Relaxed structures from a DFT study of a neutral B atom on Ga's site in clean GaAs(110)

They can include metastable forms and reference structures, such as a clean host or a free molecule. Learned potentials proposed many of the starting structures, and made any amorphous part.

A slab (As54BGa53H12), relaxed in r2SCAN+rVV10 with the first 24 atoms held:
120
Lattice="11.9806 0 0 0 11.2954 0 0 0 30" pbc="T T F"
H 0 0.529 6.033
H 3.994 0.529 6.033
H 7.987 0.529 6.033
H 1.997 3.73 6
H 5.99 3.73 6
H 9.984 3.73 6
H 0 6.176 6.033
H 3.994 6.176 6.033
H 7.987 6.176 6.033
H 1.997 9.378 6
H 5.99 9.378 6
H 9.984 9.378 6
As 0 1.412 7.282
As 3.994 1.412 7.282
As 7.987 1.412 7.282
Ga 1.997 2.824 7.282
Ga 5.99 2.824 7.282
Ga 9.984 2.824 7.282
As 0 7.06 7.282
As 3.994 7.06 7.282
As 7.987 7.06 7.282
Ga 1.997 8.472 7.282
Ga 5.99 8.472 7.282
Ga 9.984 8.472 7.282
Ga 0 5.567 9.232
Ga 3.994 5.566 9.232
Ga 7.987 5.566 9.232
Ga 0 11.213 9.232
Ga 3.994 11.213 9.23
Ga 7.987 11.212 9.229
As 1.996 4.155 9.299
As 5.99 4.154 9.302
As 9.985 4.155 9.299
As 1.997 9.801 9.301
As 5.99 9.801 9.299
As 9.984 9.801 9.301
As 0 1.323 11.244
As 3.993 1.326 11.239
As 7.987 1.326 11.239
As 0 6.974 11.244
As 3.994 6.972 11.245
As 7.987 6.972 11.245
Ga 1.996 2.736 11.278
Ga 5.99 2.737 11.284
Ga 9.985 2.736 11.278
Ga 1.998 8.385 11.283
Ga 5.99 8.383 11.278
Ga 9.983 8.385 11.283
Ga 0 5.564 13.247
Ga 3.994 11.213 13.242
Ga 7.987 11.213 13.242
As 1.995 4.15 13.263
As 5.99 4.152 13.274
As 9.986 4.151 13.263
Ga 3.992 5.562 13.251
Ga 7.988 5.562 13.251
As 1.999 9.799 13.27
As 5.99 9.801 13.262
As 9.982 9.799 13.27
Ga 0 11.209 13.251
As 3.993 1.33 15.243
As 7.988 1.33 15.243
Ga 5.99 8.381 15.247
As 0 1.315 15.259
Ga 1.991 2.737 15.254
Ga 5.99 2.74 15.269
Ga 9.99 2.738 15.253
As 0 6.974 15.251
As 3.994 6.969 15.256
As 7.986 6.97 15.255
Ga 1.998 8.382 15.26
Ga 9.983 8.382 15.26
As 1.99 4.162 17.236
As 9.99 4.162 17.237
As 5.991 9.798 17.231
Ga 3.994 11.209 17.237
Ga 7.987 11.209 17.237
As 5.991 4.159 17.266
Ga 0 5.588 17.272
Ga 3.99 5.567 17.267
Ga 7.991 5.568 17.267
As 2.003 9.793 17.253
As 9.977 9.793 17.253
Ga 0 11.202 17.27
As 3.988 1.312 19.237
As 7.992 1.312 19.237
Ga 1.994 2.742 19.215
Ga 5.99 2.713 19.234
Ga 9.987 2.743 19.216
Ga 5.99 8.367 19.204
As 0 1.315 19.271
As 4.005 6.939 19.293
As 7.975 6.939 19.294
As 0 7.007 19.279
Ga 2.023 8.403 19.262
Ga 9.957 8.403 19.262
As 1.982 4.196 21.2
As 9.999 4.196 21.2
As 5.991 9.786 21.205
As 5.99 4.04 21.335
Ga 4.014 5.54 21.349
Ga 0 5.623 21.318
As 2.02 9.86 21.269
As 9.962 9.86 21.269
Ga 0 11.26 21.343
Ga 4.049 11.258 21.296
Ga 7.933 11.258 21.296
Ga 7.967 5.539 21.35
B 5.989 2.425 22.565
Ga 2.074 2.37 22.771
Ga 9.905 2.369 22.771
Ga 2.007 7.992 22.804
Ga 5.989 7.968 22.796
Ga 9.972 7.991 22.804
As 4.325 1.418 23.284
As 7.656 1.418 23.284
As 0 1.209 23.47
As -0.001 6.821 23.476
As 3.995 6.792 23.483
As 7.984 6.792 23.483

A slab (As54BGa53H12), relaxed in r2SCAN+rVV10 with the first 24 atoms held:
120
Lattice="11.9806 0 0 0 11.2954 0 0 0 30" pbc="T T F"
H 0 0.529 6.033
H 3.994 0.529 6.033
H 7.987 0.529 6.033
H 1.997 3.73 6
H 5.99 3.73 6
H 9.984 3.73 6
H 0 6.176 6.033
H 3.994 6.176 6.033
H 7.987 6.176 6.033
H 1.997 9.378 6
H 5.99 9.378 6
H 9.984 9.378 6
As 0 1.412 7.282
As 3.994 1.412 7.282
As 7.987 1.412 7.282
Ga 1.997 2.824 7.282
Ga 5.99 2.824 7.282
Ga 9.984 2.824 7.282
As 0 7.06 7.282
As 3.994 7.06 7.282
As 7.987 7.06 7.282
Ga 1.997 8.472 7.282
Ga 5.99 8.472 7.282
Ga 9.984 8.472 7.282
Ga 0.001 5.565 9.232
Ga 3.994 5.565 9.231
Ga 7.987 5.565 9.232
Ga -0.001 11.213 9.231
Ga 3.994 11.215 9.234
Ga 7.988 11.213 9.231
As 1.997 4.153 9.302
As 5.99 4.153 9.302
As 9.984 4.155 9.3
As 1.997 9.804 9.298
As 5.99 9.804 9.298
As 9.984 9.802 9.3
As 7.988 1.324 11.242
As 11.979 1.324 11.242
As 0.001 6.972 11.244
As 3.994 6.974 11.241
As 7.986 6.972 11.244
As 3.993 1.324 11.251
Ga 1.997 2.735 11.284
Ga 5.99 2.735 11.283
Ga 9.984 2.737 11.281
Ga 1.997 8.386 11.275
Ga 5.99 8.386 11.275
Ga 9.984 8.382 11.279
Ga 0.001 5.562 13.249
Ga 3.993 5.563 13.244
Ga 7.986 5.562 13.249
Ga 7.991 11.211 13.248
Ga 11.976 11.211 13.248
As 1.998 4.151 13.27
As 5.989 4.151 13.27
As 9.984 4.154 13.265
As 1.996 9.802 13.259
As 5.991 9.802 13.259
As 9.984 9.791 13.268
Ga 3.993 11.212 13.261
As 7.991 1.333 15.247
As 11.977 1.333 15.247
As 3.994 6.969 15.248
Ga 1.996 8.38 15.239
Ga 5.992 8.38 15.239
As 3.993 1.325 15.273
Ga 1.998 2.737 15.261
Ga 5.989 2.737 15.261
Ga 9.984 2.752 15.264
As 0.007 6.961 15.258
As 7.98 6.961 15.258
Ga 9.984 8.371 15.258
As 1.994 9.807 17.213
As 5.993 9.807 17.213
As 9.984 9.809 17.231
As 2.014 4.126 17.27
As 5.973 4.126 17.269
As 9.984 4.185 17.251
Ga 0.024 5.57 17.283
Ga 3.994 5.557 17.252
Ga 7.963 5.571 17.283
Ga -0.001 11.223 17.25
Ga 3.993 11.211 17.282
Ga 7.988 11.223 17.25
As 7.993 1.346 19.249
As 11.975 1.346 19.249
Ga 9.984 2.779 19.238
As 3.994 6.959 19.25
Ga 2.026 8.42 19.21
Ga 5.961 8.42 19.21
Ga 9.984 8.396 19.214
Ga 2.033 2.703 19.267
Ga 5.955 2.703 19.267
As 0.019 6.996 19.278
As 7.968 6.996 19.278
As 3.993 1.175 19.397
As 2.21 9.981 21.127
As 5.777 9.981 21.127
B 3.994 11.194 21.12
As 2.001 4.184 21.248
As 5.987 4.185 21.248
As 9.984 9.871 21.182
As 9.984 4.213 21.254
Ga 0.015 5.631 21.341
Ga 3.994 5.614 21.33
Ga 7.973 5.631 21.341
Ga 0.062 11.26 21.283
Ga 7.925 11.26 21.283
Ga 2.002 2.249 22.689
Ga 5.984 2.249 22.689
Ga 2.071 8.14 22.715
Ga 5.916 8.14 22.715
Ga 9.984 2.344 22.788
Ga 9.984 8.058 22.756
As 3.993 0.869 23.004
As 0.057 6.962 23.418
As 7.93 6.962 23.418
As 0.002 1.144 23.453
As 7.985 1.145 23.453
As 3.993 6.88 23.451

A slab (As54BGa53H12), relaxed in r2SCAN+rVV10 with the first 24 atoms held:
120
Lattice="11.9806 0 0 0 11.2954 0 0 0 30" pbc="T T F"
H 0 0.529 6.033
H 3.994 0.529 6.033
H 7.987 0.529 6.033
H 1.997 3.73 6
H 5.99 3.73 6
H 9.984 3.73 6
H 0 6.176 6.033
H 3.994 6.176 6.033
H 7.987 6.176 6.033
H 1.997 9.378 6
H 5.99 9.378 6
H 9.984 9.378 6
As 0 1.412 7.282
As 3.994 1.412 7.282
As 7.987 1.412 7.282
Ga 1.997 2.824 7.282
Ga 5.99 2.824 7.282
Ga 9.984 2.824 7.282
As 0 7.06 7.282
As 3.994 7.06 7.282
As 7.987 7.06 7.282
Ga 1.997 8.472 7.282
Ga 5.99 8.472 7.282
Ga 9.984 8.472 7.282
Ga 0 5.565 9.23
Ga 3.995 5.563 9.23
Ga 7.986 5.563 9.23
Ga 0 11.212 9.23
Ga 3.994 11.216 9.231
Ga 7.987 11.216 9.231
As 5.99 4.15 9.31
As 1.996 4.153 9.299
As 9.985 4.153 9.299
As 1.998 9.803 9.3
As 5.99 9.804 9.298
As 9.982 9.803 9.3
As 0 1.316 11.247
As 3.993 1.329 11.242
As 7.988 1.329 11.242
As 0 6.977 11.237
As 3.996 6.971 11.24
As 7.985 6.971 11.24
Ga 1.992 2.737 11.28
Ga 5.99 2.739 11.304
Ga 9.989 2.737 11.28
Ga 2 8.382 11.278
Ga 5.99 8.383 11.273
Ga 9.981 8.383 11.278
Ga 3.996 5.564 13.246
Ga 7.985 5.564 13.246
Ga 3.994 11.207 13.237
Ga 7.987 11.207 13.237
As 1.992 4.163 13.258
As 5.99 4.152 13.304
As 9.989 4.164 13.258
Ga 0 5.585 13.252
As 2.005 9.787 13.27
As 5.99 9.795 13.259
As 9.975 9.788 13.27
Ga 0 11.195 13.251
As 0 1.327 15.239
As 3.992 1.331 15.229
As 7.989 1.331 15.229
Ga 1.994 2.741 15.238
Ga 9.986 2.741 15.237
Ga 5.99 8.374 15.243
Ga 5.99 2.73 15.303
As 4.013 6.94 15.269
As 7.968 6.94 15.269
As 0 7.009 15.255
Ga 2.028 8.391 15.278
Ga 9.953 8.391 15.278
As 1.99 4.165 17.218
As 9.991 4.164 17.218
Ga 0 5.587 17.243
As 5.99 9.812 17.215
As 2.029 9.857 17.245
As 9.952 9.857 17.245
Ga 0 11.225 17.249
Ga 4.029 5.508 17.275
Ga 7.951 5.508 17.275
Ga 4.04 11.28 17.267
Ga 7.94 11.28 17.267
As 5.99 3.996 17.419
As 0 1.332 19.248
As 4.215 1.495 19.22
As 7.765 1.495 19.22
Ga 2.045 2.748 19.193
Ga 9.936 2.748 19.193
B 5.99 2.754 19.162
As 0 6.997 19.241
As 3.993 6.976 19.223
As 7.988 6.976 19.223
Ga 2.004 8.413 19.201
Ga 5.99 8.396 19.194
Ga 9.976 8.413 19.201
As 5.99 4.012 20.901
As 1.989 4.178 21.185
As 9.992 4.179 21.186
Ga 4.035 5.523 21.207
Ga 7.946 5.523 21.207
As 5.99 9.827 21.198
As 2.039 9.885 21.178
As 9.941 9.885 21.178
Ga 4.051 0.032 21.254
Ga 7.931 0.032 21.254
Ga 0 5.612 21.286
Ga 0 11.254 21.305
Ga 5.99 2.348 22.683
Ga 2.04 7.999 22.704
Ga 5.99 7.957 22.726
Ga 9.941 7.999 22.704
Ga 1.995 2.354 22.765
Ga 9.986 2.355 22.765
As 4.007 1.192 23.442
As 7.973 1.192 23.441
As 4.013 6.737 23.365
As 7.968 6.737 23.365
As 0 6.881 23.399
As 0 1.173 23.459

A slab (As54BGa53H12), relaxed in r2SCAN+rVV10 with the first 24 atoms held:
120
Lattice="11.9806 0 0 0 11.2954 0 0 0 30" pbc="T T F"
H 0 0.529 6.033
H 3.994 0.529 6.033
H 7.987 0.529 6.033
H 1.997 3.73 6
H 5.99 3.73 6
H 9.984 3.73 6
H 0 6.176 6.033
H 3.994 6.176 6.033
H 7.987 6.176 6.033
H 1.997 9.378 6
H 5.99 9.378 6
H 9.984 9.378 6
As 0 1.412 7.282
As 3.994 1.412 7.282
As 7.987 1.412 7.282
Ga 1.997 2.824 7.282
Ga 5.99 2.824 7.282
Ga 9.984 2.824 7.282
As 0 7.06 7.282
As 3.994 7.06 7.282
As 7.987 7.06 7.282
Ga 1.997 8.472 7.282
Ga 5.99 8.472 7.282
Ga 9.984 8.472 7.282
Ga 0.003 5.564 9.23
Ga 3.994 5.564 9.226
Ga 7.984 5.564 9.23
Ga 7.991 11.214 9.231
Ga 11.976 11.214 9.231
As 1.999 4.152 9.299
As 5.988 4.152 9.299
As 9.984 4.16 9.295
As 1.997 9.806 9.298
As 5.991 9.806 9.298
As 9.984 9.794 9.303
Ga 3.994 11.22 9.251
As 7.991 1.337 11.235
As 11.976 1.337 11.235
As 0.01 6.962 11.246
As 3.993 6.968 11.236
As 7.977 6.962 11.246
As 3.994 1.323 11.285
Ga 2 2.737 11.28
Ga 5.987 2.737 11.28
Ga 9.984 2.758 11.283
Ga 1.999 8.382 11.27
Ga 5.988 8.382 11.27
Ga 9.984 8.368 11.281
Ga 3.993 5.556 13.237
As 1.996 9.806 13.245
As 5.991 9.806 13.245
As 9.984 9.803 13.249
Ga 7.989 11.215 13.23
Ga 11.979 11.215 13.23
As 2.018 4.119 13.285
As 5.969 4.119 13.285
As 9.984 4.19 13.266
Ga 0.032 5.571 13.269
Ga 7.955 5.572 13.269
Ga 3.993 11.206 13.308
As 7.992 1.333 15.226
As 11.976 1.333 15.226
Ga 9.984 2.751 15.23
As 3.994 6.981 15.227
Ga 9.984 8.396 15.24
Ga 2.031 2.68 15.275
Ga 5.955 2.68 15.275
As 0.032 7.028 15.251
As 7.955 7.028 15.251
Ga 2.045 8.452 15.267
Ga 5.942 8.452 15.267
As 3.993 1.172 15.447
As 1.995 4.164 17.201
As 5.992 4.164 17.201
As 9.984 4.178 17.204
Ga 0.004 5.585 17.221
Ga 3.994 5.572 17.226
Ga 7.983 5.585 17.221
As 9.984 9.832 17.209
As 2.217 9.978 17.205
As 5.77 9.978 17.205
Ga 0.055 11.228 17.226
B 3.993 11.223 17.211
Ga 7.932 11.228 17.226
As 3.994 1.159 18.983
Ga 2.03 2.677 19.122
Ga 5.958 2.677 19.122
Ga 2.043 8.457 19.142
Ga 5.945 8.457 19.142
As 7.992 1.317 19.233
As 11.976 1.317 19.232
Ga 9.984 2.747 19.173
As 0.031 7.024 19.189
As 3.994 6.979 19.224
As 7.956 7.024 19.19
Ga 9.984 8.405 19.177
As 2.018 4.147 21.115
As 5.97 4.147 21.115
As 9.984 4.216 21.141
Ga 0.033 5.605 21.223
Ga 7.954 5.605 21.223
As 1.991 9.816 21.184
As 5.996 9.816 21.183
As 9.984 9.815 21.198
Ga 3.994 11.221 21.163
Ga 3.994 5.586 21.266
Ga 7.991 11.242 21.294
Ga 11.977 11.242 21.294
Ga 1.993 2.346 22.71
Ga 5.994 2.346 22.71
Ga 9.984 2.388 22.725
Ga 2.002 7.975 22.744
Ga 5.985 7.975 22.744
Ga 9.984 7.953 22.739
As 3.993 1.137 23.313
As 7.995 1.195 23.424
As 11.972 1.195 23.424
As 0.012 6.771 23.403
As 3.994 6.784 23.424
As 7.975 6.771 23.403

A slab (As54BGa53H12), relaxed in r2SCAN+rVV10 with the first 24 atoms held:
120
Lattice="11.9806 0 0 0 11.2954 0 0 0 30" pbc="T T F"
H 0 0.529 6.033
H 3.994 0.529 6.033
H 7.987 0.529 6.033
H 1.997 3.73 6
H 5.99 3.73 6
H 9.984 3.73 6
H 0 6.176 6.033
H 3.994 6.176 6.033
H 7.987 6.176 6.033
H 1.997 9.378 6
H 5.99 9.378 6
H 9.984 9.378 6
As 0 1.412 7.282
As 3.994 1.412 7.282
As 7.987 1.412 7.282
Ga 1.997 2.824 7.282
Ga 5.99 2.824 7.282
Ga 9.984 2.824 7.282
As 0 7.06 7.282
As 3.994 7.06 7.282
As 7.987 7.06 7.282
Ga 1.997 8.472 7.282
Ga 5.99 8.472 7.282
Ga 9.984 8.472 7.282
Ga 0.028 5.573 9.245
Ga 3.994 5.557 9.221
Ga 7.959 5.573 9.245
Ga -0.001 11.215 9.222
Ga 7.988 11.215 9.222
As 2.018 4.122 9.318
As 5.969 4.122 9.318
As 9.984 4.184 9.294
As 1.999 9.814 9.284
As 5.988 9.814 9.284
As 9.984 9.808 9.289
Ga 3.994 11.223 9.274
As 7.992 1.338 11.219
As 11.976 1.338 11.219
As 0.034 7.026 11.238
As 3.993 6.981 11.217
As 7.953 7.026 11.238
Ga 2.032 2.683 11.301
Ga 5.955 2.683 11.301
Ga 9.984 2.756 11.257
Ga 9.984 8.391 11.264
Ga 2.046 8.451 11.291
Ga 5.941 8.451 11.291
As 3.994 1.174 11.436
As 1.995 4.164 13.228
As 5.992 4.164 13.228
As 9.984 4.182 13.229
Ga 0.006 5.585 13.21
Ga 3.994 5.569 13.213
Ga 7.981 5.585 13.21
As 9.984 9.826 13.227
As 2.216 9.975 13.225
As 5.77 9.975 13.225
Ga 0.053 11.224 13.212
B 3.993 11.221 13.206
Ga 7.933 11.224 13.212
As 3.993 1.172 14.971
As 7.992 1.333 15.207
As 11.975 1.333 15.207
Ga 2.031 2.679 15.154
Ga 5.956 2.679 15.154
Ga 9.984 2.752 15.202
As 0.033 7.031 15.177
As 3.994 6.984 15.207
As 7.954 7.031 15.177
Ga 9.984 8.398 15.198
Ga 2.046 8.455 15.167
Ga 5.941 8.455 15.168
As 2.017 4.123 17.143
As 5.97 4.123 17.143
Ga 3.993 11.211 17.115
As 9.984 4.193 17.164
Ga 0.032 5.576 17.162
Ga 3.994 5.559 17.198
Ga 7.955 5.576 17.162
As 1.996 9.811 17.187
As 5.991 9.811 17.187
As 9.984 9.807 17.187
Ga 7.989 11.22 17.208
Ga 11.979 11.22 17.208
As 3.994 1.318 19.139
Ga 1.999 2.742 19.147
Ga 5.988 2.742 19.147
Ga 9.984 2.764 19.149
As 7.992 1.33 19.206
As 11.976 1.33 19.206
As 0.009 6.95 19.193
As 7.978 6.95 19.193
As 3.994 6.957 19.206
Ga 1.997 8.38 19.158
Ga 5.99 8.38 19.158
Ga 9.984 8.368 19.151
As 1.994 9.822 21.149
As 5.993 9.821 21.149
As 1.999 4.169 21.153
As 5.988 4.169 21.153
As 9.984 4.175 21.164
As 9.984 9.81 21.152
Ga 3.994 11.239 21.209
Ga 0.004 5.591 21.26
Ga 3.994 5.592 21.269
Ga 7.984 5.591 21.26
Ga 7.993 11.241 21.258
Ga 11.975 11.241 21.258
Ga 1.994 2.334 22.72
Ga 5.992 2.334 22.72
Ga 9.984 2.339 22.732
Ga 1.999 7.997 22.73
Ga 5.988 7.997 22.73
Ga 9.984 7.987 22.732
As 3.993 1.14 23.37
As 0 1.153 23.412
As 7.987 1.154 23.412
As 0.004 6.808 23.409
As 3.994 6.812 23.415
As 7.983 6.808 23.409
